Task: estimate the GGA-PBEsol result for the W-Mo compound W5Mo4 [I4/mmm, No. 139] (-3% biaxial strain in the (100) plane) (remark: without LO-TO splitting).
Answer: highest zone-center phonon 270 cm-1